Q: What does LAK on r2SCAN geometries give for an O atom (bonded to 1 In, 1 Ga and 1 Zn; 3.24 Å from the defect) at interstitial H (charge -1; as a hydroxyl; nearest metals Zn at 2.6 Å, In at 2.7 Å, In at 2.7 Å, Ga at 3.0 Å and Ga at 3.3 Å) in amorphous InGaZnO4 of low density (5.24 g/cm³) (remark: such values missed their lab check; a learned potential made the glass; metals trap two of the electrons, and in HSE06 such forms are almost never as stable as charge +1; includes a lasting rearrangement of the glass)?
A: The quadrupole coupling C_Q of ¹⁷O is 4.51 MHz.